1. VCl2 (vanadium(II) chloride) [#12], strained +3% in shear between [010] and [001]: HSE06+D3(BJ) calculated band gap 4.08 eV